When BaF₄Pb (space group P4/mmm) is calculated with r2SCAN, the electric field gradient (EFG) V_zz at barium nuclei is -4.24 ×10²¹ V/m², the asymmetry parameter of the electric field gradient at Ba is 0.00, the unsigned quadrupole coupling constant (QCC) of Ba is 24.2 MHz, the highest Ba NQR frequency is 12.1 MHz, the electric field gradient (EFG) V_zz at lead nuclei is 2.90 ×10²¹ V/m² and the asymmetry parameter of the electric field gradient at Pb is 0.00.

When In₂MnS₂Se₂ (space group R3m) is calculated with r²SCAN + SOC, the anisotropy constant K is 0.054 MJ/m³ and the anisotropy energy E_ani is 0.058 meV per magnetic atom.

When F₆MgZn₂ (space group P3̄1m) is calculated with r²SCAN shifted to the HSE06 gap, the ordinary refractive index at 589 nm is 1.48 and the n_c(589 nm) is 1.46.

When MnPd₉Pt₂ (space group P4/mmm) is calculated with r2SCAN, the magnetic moment on the manganese atom is 4.18 Bohr magnetons and the magnetic moment on the platinum atom is 0.37 Bohr magnetons.

We ran r²SCAN+rVV10 on GePtSe₃ (space group C2/m) and found that its electron DOS mass m_de is 0.41 m_0, its electron effective density of states (Nc) at 300 K is 6.6e+18 cm^-3, its E_CB2 − E_CB1 is 0.99 eV, its m_h* is 0.83 m_0, its hole DOS mass m_dh is 0.92 m_0 and its 300 K effective density of valence-band states N_V is 2.2e+19 cm^-3.

We ran HSE06 on F₆Hg₃S₂Zr (space group P3̄m1) and found that its calculated E_g^dir is 5.13 eV, its calculated band gap with SOC is 4.86 eV and its calculated minimum direct band gap with spin-orbit coupling is 5.10 eV.

We ran r2SCAN on CaIn₃La₁₂ (space group P4/mmm) (remark: metallic, and in good metals electrons carry most of the heat) and found that its B/G is 1.77, its longitudinal sound velocity is 2.89 km/s, its transverse elastic wave velocity v_t is 1.64 km/s, its average sound speed v_avg is 1.82 km/s, its Debye temp. is 167 K and its minimum lattice thermal conductivity κ_min is 0.33 W/m-K.

When CaGaPtY (space group Amm2) is calculated with r2SCAN, the E_form is -0.88 eV atom⁻¹.